Compound & Symmetry & Case & Functional & Remark & Result \\
\hline
a-SiO$_2$-coated a-InGaZnO$_4$ & - & Zn atom (bonded to 5 O at 1.96 to 2.28 Å; 0.3 Å into the amorphous InGaZnO4 from the interface) in a stack & PBEsol ΔSCF on HSE06 geometries & atoms' shifts narrowly missed their lab check; one small model of the interface & Zn 2p binding energy shift relative to the average inside the amorphous InGaZnO$_4$ -0.01 eV; Zn 2p BE shift due to initial-state effects, relative to the average BE inside the a-InGaZnO$_4$ layer -0.29 eV; Zn 2p final-state shift vs. the mean BE inside the a-InGaZnO$_4$ layer 0.28 eV \\
a-In–Ga–Zn–O with cation ratio In:Ga:Zn = 1:2:1 & - & Zn atom (with a share of the trapped electrons; neighbours O at 1.98, 2.12 and 2.18 Å; nearest metal Zn at 2.47 Å; 3.6 Å from the defect) at interstitial H (charge -1; as a hydroxyl; nearest metals Ga at 2.5 Å, Ga at 2.6 Å, Ga at 2.6 Å, In at 2.7 Å and Ga at 3.4 Å) & r2SCAN ΔSCF & not checked against measurements; a learned potential made the glass; metals trap two of the electrons, and in HSE06 such forms are almost never as stable as charge +1; includes a lasting rearrangement of the glass; without the cell's charged background, about 0.2 eV higher per unit of positive charge & Zn 2p XPS binding energy shift vs. the mean over Zn atoms in the defect-free film 0.17 eV \\
amorphous In-Zn oxide (In:Zn = 1:5) & - & Zn atom (neighbours O at 1.95, 1.97 and 2.15 Å; H at 1.61 Å; nearest metal Zn at 2.68 Å; 1.61 Å from the defect) at interstitial H (charge -1; as H on metal; nearest metals Zn at 1.6 Å, Zn at 1.7 Å, Zn at 2.7 Å, Zn at 2.8 Å and In at 2.8 Å) & r2SCAN ΔSCF & not checked against measurements; a learned potential made the glass; usually not the lowest form at this charge; without the cell's charged background, about 0.2 eV higher per unit of positive charge & Zn 2p XPS binding energy shift vs. the mean over Zn atoms in the defect-free film 0.15 eV \\
a-In–Ga–Zn–O with cation ratio In:Ga:Zn = 4:2:3 & - & Zn atom (neighbours O at 1.88, 2.00, 2.03 and 2.03 Å; nearest metal Zn at 2.74 Å), melt-quench model no. 2, without defects & r2SCAN ΔSCF & not checked against measurements; a learned potential made the glass & Zn 2p XPS binding energy shift vs. the mean over Zn atoms in the defect-free film 0.24 eV \\
a-In–Ga–Zn–O with cation ratio In:Ga:Zn = 1:1:2 & - & metal with a share of the trapped electrons at interstitial H (charge -1; with two electrons trapped on metals) & r2SCAN ΔSCF & not checked against measurements; a learned potential made the glass; without the cell's charged background, about 0.2 eV higher per unit of positive charge; some sites may ionize in a larger cell; some sites include a lasting rearrangement of the glass; most sites are probably less stable than at charge +1 & average Zn 2p binding energy shift for 8 sites occupied by Zn, with respect to the Zn average in the defect-free film 0.06 eV; lowest Zn 2p chemical shift from the mean zinc binding energy in the defect-free film (8 sites where the atom is zinc) -0.24 eV; ΔBE(Zn 2p) relative to the Zn mean in the defect-free film (max of 8 Zn sites) 0.31 eV \\
a-InZnO (In:Zn = 1:3) & - & Zn atom (with a share of the trapped electrons; neighbours O at 1.94 and 2.10 Å; nearest metal Zn at 2.40 Å; 4.4 Å from the defect) at an O vacancy holding one H (charge -1; as H on metal; the missing O was bonded to 2 In and 2 Zn; nearest metals Zn at 1.8 Å, In at 2.0 Å, In at 2.3 Å, Zn at 2.4 Å and Zn at 3.3 Å) & LAK ΔSCF on r2SCAN geometries & not checked against measurements; a learned potential made the glass; it may ionize in a larger cell; metals trap two of the electrons, and in HSE06 such forms are almost never as stable as charge +1; without the cell's charged background, about 0.2 eV higher per unit of positive charge & Zn 2p XPS binding energy shift vs. the mean over Zn atoms in the defect-free film 0.20 eV \\
amorphous InGaZnO$_4$ generated with a cooling rate of 3 K/ps & - & Zn atom (with a share of the trapped electrons; neighbours O at 1.97, 1.99 and 2.17 Å; nearest metal Ga at 2.66 Å; 1.49 Å from the defect) at an O vacancy (charge 0; the missing O was bonded to 1 Ga and 2 Zn; nearest metals Zn at 1.5 Å, Ga at 1.7 Å, Zn at 1.9 Å, Zn at 3.2 Å and Zn at 3.5 Å) & HSE06 ΔSCF on r2SCAN geometries & not checked against measurements; a learned potential made the glass & Zn 2p XPS binding energy shift vs. the mean over Zn atoms in the defect-free film 0.10 eV \\
a-InZnO (In:Zn = 5:1) & - & Zn atom (neighbours O at 1.93, 1.95 and 1.95 Å; H at 1.71 Å; nearest metal In at 2.92 Å; 1.71 Å from the defect) at an O vacancy holding one H (charge +1; as H on metal; the missing O was bonded to 1 In and 2 Zn; nearest metals In at 1.8 Å, Zn at 2.1 Å, Zn at 2.7 Å, In at 3.6 Å and In at 3.6 Å) & LAK ΔSCF on r2SCAN geometries & not checked against measurements; a learned potential made the glass; without the cell's charged background, about 0.2 eV higher per unit of positive charge & Zn 2p XPS binding energy shift vs. the mean over Zn atoms in the defect-free film 0.45 eV \\
a-InZnO (In:Zn = 1:2) & - & Zn atom (neighbours O at 1.92, 1.97 and 2.00 Å; H at 1.75 Å; nearest metal In at 2.78 Å; 1.75 Å from the defect) at an O vacancy holding one H (charge +1; as H on metal; the missing O was bonded to 2 In and 2 Zn; nearest metals Zn at 2.0 Å, Zn at 2.1 Å, In at 2.1 Å, In at 2.4 Å and Zn at 3.4 Å) & r2SCAN ΔSCF & not checked against measurements; a learned potential made the glass; without the cell's charged background, about 0.2 eV higher per unit of positive charge & Zn 2p XPS binding energy shift vs. the mean over Zn atoms in the defect-free film 0.54 eV \\
amorphous In-Ga-Zn oxide (In:Ga:Zn = 1:1:4) & - & Zn atom (with a share of the trapped electrons; neighbours O at 1.96, 2.05 and 2.18 Å; nearest metal Zn at 2.57 Å; 1.5 Å from the defect) at an O vacancy (charge 0; the missing O was bonded to 1 In and 3 Zn; nearest metals Zn at 1.5 Å, Zn at 1.7 Å, In at 1.9 Å, Zn at 2.5 Å and Zn at 3.6 Å) & r2SCAN ΔSCF & not checked against measurements; a learned potential made the glass & Zn 2p XPS binding energy shift vs. the mean over Zn atoms in the defect-free film 0.12 eV \\
a-In–Ga–Zn–O with cation ratio In:Ga:Zn = 5:1:6 & - & Zn atom (neighbours O at 1.95, 2.03, 2.03 and 2.06 Å; nearest metal In at 2.97 Å; 3.75 Å from the defect) at an O vacancy (charge +2; the missing O was bonded to 4 In; nearest metals In at 1.8 Å, In at 2.2 Å, In at 2.2 Å, In at 2.8 Å and In at 3.6 Å) & LAK ΔSCF on r2SCAN geometries & not checked against measurements; a learned potential made the glass; includes a lasting rearrangement of the glass; without the cell's charged background, about 0.2 eV higher per unit of positive charge & Zn 2p XPS binding energy shift vs. the mean over Zn atoms in the defect-free film 0.60 eV \\
a-In–Ga–Zn–O with cation ratio In:Ga:Zn = 2:1:1 & - & Zn atom (neighbours O at 1.89, 1.96, 1.97 and 2.04 Å; nearest metal In at 3.05 Å), melt-quench model no. 7, without defects & HSE06 ΔSCF on r2SCAN geometries & not checked against measurements; a learned potential made the glass & Zn 2p XPS binding energy shift vs. the mean over Zn atoms in the defect-free film -0.40 eV \\
a-In–Ga–Zn–O with cation ratio In:Ga:Zn = 1:3:6 & - & Zn atom (neighbours O at 1.85, 1.88 and 1.91 Å; nearest metal Zn at 3.04 Å; 2.62 Å from the defect) at an O vacancy (charge +2; the missing O was bonded to 1 Ga and 3 Zn; nearest metals Ga at 2.1 Å, Zn at 2.4 Å, Zn at 2.4 Å, Zn at 2.6 Å and Zn at 2.9 Å) & HSE06 ΔSCF on r2SCAN geometries & not checked against measurements; a learned potential made the glass; includes a lasting rearrangement of the glass; without the cell's charged background, about 0.2 eV higher per unit of positive charge & Zn 2p XPS binding energy shift vs. the mean over Zn atoms in the defect-free film 0.49 eV \\
a-GaZnO (Ga:Zn = 2:1) & - & Zn atom (neighbours O at 1.91, 1.92, 2.01 and 2.04 Å; nearest metal Zn at 2.73 Å; 3.79 Å from the defect) at interstitial H (charge +1; as a hydroxyl; nearest metals Ga at 2.4 Å, Ga at 2.5 Å, Zn at 2.8 Å, Zn at 2.9 Å and Zn at 3.3 Å) & r2SCAN ΔSCF & not checked against measurements; a learned potential made the glass; includes a lasting rearrangement of the glass; without the cell's charged background, about 0.2 eV higher per unit of positive charge & Zn 2p XPS binding energy shift vs. the mean over Zn atoms in the defect-free film -0.06 eV \\
a-In–Ga–Zn–O with cation ratio In:Ga:Zn = 2:1:2 & - & Zn atom (neighbours O at 1.91, 1.92, 1.95 and 1.98 Å; nearest metal Zn at 2.81 Å; 2.4 Å from the defect) at interstitial H (charge +1; as a hydroxyl; nearest metals Zn at 2.4 Å, In at 2.5 Å, Ga at 2.5 Å, Ga at 2.5 Å and Zn at 2.6 Å) & HSE06 ΔSCF on r2SCAN geometries & not checked against measurements; a learned potential made the glass; without the cell's charged background, about 0.2 eV higher per unit of positive charge & Zn 2p XPS binding energy shift vs. the mean over Zn atoms in the defect-free film 0.05 eV \\
amorphous In-Ga-Zn oxide (In:Ga:Zn = 5:1:3) & - & Zn atom (neighbours O at 1.96, 2.09, 2.22 and 2.29 Å; H at 1.68 Å; nearest metal Zn at 2.70 Å; 1.68 Å from the defect) at interstitial H (charge -1; as H on metal; nearest metals Zn at 1.7 Å, Zn at 1.8 Å, Zn at 1.9 Å, In at 3.3 Å and In at 3.3 Å) & r2SCAN ΔSCF & not checked against measurements; a learned potential made the glass; usually not the lowest form at this charge; without the cell's charged background, about 0.2 eV higher per unit of positive charge & Zn 2p XPS binding energy shift vs. the mean over Zn atoms in the defect-free film 0.14 eV \\
a-Al$_2$O$_3$-coated a-InGaZn$_4$O$_7$ & - & Zn atom (bonded to 5 O at 1.89 to 2.29 Å; 0.4 Å into the amorphous InGaZn4O7 from the interface) in a stack & PBEsol ΔSCF on HSE06 geometries & atoms' shifts narrowly missed their lab check; one small model of the interface & Zn 2p binding energy shift relative to the average inside the amorphous InGaZn$_4$O$_7$ 0.36 eV; Zn 2p BE shift due to initial-state effects, relative to the average BE inside the a-InGaZn$_4$O$_7$ layer 0.28 eV; Zn 2p final-state shift vs. the mean BE inside the a-InGaZn$_4$O$_7$ layer 0.08 eV \\
diamond cubic elemental silicon & No. 227 & Li-Zn pair (Li$_{\mathrm{i}}$–Zn$_{\mathrm{Si}}$), charge -1, atom: Zn with 4 Si at 2.30 to 2.40 Å and 1 Li at 2.33 Å, part of the defect & HSE06 ΔSCF on r2SCAN geometries & such values missed their lab check, which had only other elements; one k-point can split like atoms by about 0.3 eV & ΔE$_B$(Zn 2p) relative to Zn_Si (q = -2) 0.60 eV \\
amorphous Al2O3 on amorphous In3GaZn2O8 & - & Zn atom (bonded to 4 O at 1.90 to 2.29 Å; 2.2 Å from the defect's centre; 3.3 Å into the amorphous In3GaZn2O8 from the interface) at an O vacancy (charge +2; 2.8 Å into the amorphous In3GaZn2O8 from the interface) in a stack & HSE06 ΔSCF & atoms' shifts narrowly missed their lab check; one small model of the interface; includes a wider rearrangement of the stack; atoms move off their sites & Zn 2p binding energy shift with respect to the same atom without the defect 1.09 eV \\
amorphous In-Ga-Zn oxide (In:Ga:Zn = 10:1:1) & - & Zn atom (neighbours O at 1.91, 1.96, 2.02 and 2.08 Å; nearest metal In at 3.06 Å; 2.66 Å from the defect) at interstitial H (charge +1; as a hydroxyl; nearest metals In at 2.5 Å, In at 2.7 Å, Zn at 2.7 Å, In at 2.9 Å and In at 3.1 Å) & HSE06 ΔSCF on r2SCAN geometries & not checked against measurements; a learned potential made the glass; without the cell's charged background, about 0.2 eV higher per unit of positive charge & Zn 2p XPS binding energy shift vs. the mean over Zn atoms in the defect-free film 0.55 eV \\
a-In–Ga–Zn–O with cation ratio In:Ga:Zn = 3:1:2 & - & Zn atom (neighbours O at 1.93, 1.95 and 2.04 Å; H at 1.63 Å; nearest metal Zn at 2.88 Å; 1.63 Å from the defect) at an O vacancy holding one H (charge -1; as H on metal; the missing O was bonded to 2 In, 1 Ga and 1 Zn; nearest metals Zn at 1.9 Å, Ga at 2.0 Å, In at 2.1 Å, In at 2.4 Å and Ga at 3.4 Å) & r2SCAN ΔSCF & not checked against measurements; a learned potential made the glass; it may ionize in a larger cell; metals trap two of the electrons, and in HSE06 such forms are almost never as stable as charge +1; without the cell's charged background, about 0.2 eV higher per unit of positive charge & Zn 2p XPS binding energy shift vs. the mean over Zn atoms in the defect-free film 0.49 eV \\
wurtzite zinc(II) oxide & No. 186 & Au-for-Zn substitution (AuZn), charge +1, atom: Zn with 3 O at 1.90 Å, 5.4 Å from the defect & r2SCAN ΔSCF & such values missed their lab check, which had only other elements & Zn 2p XPS chemical shift relative to the defect-free host 1.18 eV; Zn 2p initial-state CLS vs. defect-free bulk 1.34 eV; ΔE$_B$(Zn 2p) due to final-state effects (vs. the pristine host) -0.16 eV \\
a-GaZnO (Ga:Zn = 1:1) & - & metal atom (of those within 4 Å) whose 1s level changes most at an O vacancy (charge +2) & HSE06 ΔSCF on r2SCAN geometries & not checked against measurements; a learned potential made the glass; without the cell's charged background, about 0.2 eV higher per unit of positive charge; some sites include a lasting rearrangement of the glass & average Zn 2p binding energy shift for 6 sites occupied by Zn, with respect to the Zn average in the defect-free film 0.51 eV; lowest Zn 2p chemical shift from the mean zinc binding energy in the defect-free film (6 sites where the atom is zinc) 0.09 eV; ΔBE(Zn 2p) relative to the Zn mean in the defect-free film (max of 6 Zn sites) 1.28 eV; mean shift in Zn 2p core-electron binding energy (ΔCEBE) across the 3 sites whose first coordination shell is 3 O, measured from the Zn average in the defect-free film 0.87 eV; mean shift in Zn 2p core-electron binding energy (ΔCEBE) across the 3 sites whose first coordination shell is 4 O, measured from the Zn average in the defect-free film 0.14 eV \\
a-InZnO (In:Zn = 2:1) & - & Zn atom (neighbours O at 1.93, 2.02 and 2.03 Å; H at 1.63 Å; nearest metal Zn at 2.88 Å; 1.63 Å from the defect) at interstitial H (charge -1; as H on metal; nearest metals Zn at 1.6 Å, In at 2.1 Å, In at 3.1 Å, In at 3.6 Å and Zn at 3.6 Å) & r2SCAN ΔSCF & not checked against measurements; a learned potential made the glass; usually not the lowest form at this charge; without the cell's charged background, about 0.2 eV higher per unit of positive charge & Zn 2p XPS binding energy shift vs. the mean over Zn atoms in the defect-free film -0.14 eV \\